orthorhombic Au₅Cu₆Zn intermetallic (Immm), (001) surface, film 17.7 angstroms in thickness by HSE (remark: doubtful) => N(E) within ~0.2 eV of EF 0.258 states/eV per atom